With DFT (PBEsol), we obtain for selenium at the arsenic position in Hg<sub>2</sub>AsI [R3m] (25% Se) a lattice constant a of 4.523 Å, a lattice constant c of 22.87 Å, a mean distance from the doped site to its 4 nearest neighbours of 2.708 Å and a change in volume per atom of 1.040 %.

Calculations on ordered Na<sub>0.75</sub>Li<sub>0.25</sub>Br<sub>0.5</sub>Cl<sub>0.5</sub> [Cmm2] with r²SCAN+D3(BJ) yield an energy of mixing from Na3LiBr4 and Na3LiCl4 in the P-43m structure of 2.301 meV/atom.

With DFT (PBEsol), we obtain for the (010) surface of brannerite-type CdV2O6 [C2/m] (7.1 Å film) a surface energy of 0.69 J/m².

With DFT (PBEsol), we obtain for a neutral vacancy on the magnesium sublattice in ordered LaMg<sub>0.75</sub>Zn<sub>0.25</sub> [Im-3m] (32-atom cell, from the pure elements) (remark: doubtful: it includes the strain energy of another functional's geometry) a formation energy of 1.26 eV.

With DFT (PBEsol), we obtain for a (110)-oriented PtNi<sub>2</sub> surface [I4/mmm] (7.5 Å film) a mean distance to the nearest neighbour of 2.427 Å, a distance between the film's outermost nuclei of 5.629 Å and a shortest distance between two atoms of 2.360 Å.

With PBE+D3(BJ), we obtain for a sheet of beta-PbO [Pbcm] (1 layer) an electron affinity of 2.08 eV.

Calculations on silver at the cadmium position in CdAl<sub>2</sub>SO<sub>3</sub> [R-3m] (1 in 4) with PET-OMat-S (machine-learned potential) yield a substitution energy of 1.80 eV.

Calculations on Ti<sub>3</sub>CoPt<sub>2</sub>GeSi<sub>2</sub> [Amm2] with PET-OMat-S (machine-learned potential) yield a bulk modulus of 174 GPa.

With r²SCAN+D3(BJ), we obtain for the (100) surface of InGaAl2N4 [I-4] (11.3 Å film) an ionization energy of 5.05 eV.

With DFT (PBEsol), we obtain for ordered In<sub>0.75</sub>Ga<sub>0.25</sub>N [Cm] a lattice constant a of 12.65 Å, a lattice constant b of 3.437 Å, a lattice constant c of 5.970 Å, a density of 6.810 g/cm³, a mean distance to the nearest neighbour of 2.048 Å and a β of the conventional cell of 117.9 °.

With DFT (PBE), we obtain for a (100)-oriented ordered PdGe<sub>0.5</sub>Si<sub>0.5</sub> surface [Pmn2<sub>1</sub>] (5.2 Å film) a surface energy of 1.09 J/m².

With EAM (force field), we obtain for Fe4Ni [C2/m] (remark: without LO-TO splitting) a highest zone-center phonon of 370 cm⁻¹.

With DFT (PBE), we obtain for phosphorus at the carbon position (site 2 of 4) in NbSi<sub>2</sub>C<sub>3</sub> [R3] (1 in 12) a density of states within about 0.4 eV of the Fermi level of 0.316 states/eV per atom.

With DFT (PBE), we obtain for CdGeZn<sub>2</sub>Sn<sub>2</sub>O<sub>8</sub> [C2/m] (remark: doubtful: it includes the strain energy of another functional's geometry) an energy of mixing from CdZnSnO4 and GeZnSnO4 in the Imma structure of -8.978 meV/atom.

Calculations on HfTi4Se10 [P-3m1] with PBE+D3(BJ) yield a density of states within about 0.4 eV of the Fermi level of 0.297 states/eV per atom.

With r2SCAN meta-GGA, we obtain for gallium at the rhenium position in cesium hexachlororhenate [Fm-3m] (1 in 4) a net spin moment of the cell of 8.002 μB and a largest spin moment on one atom of 2.218 μB.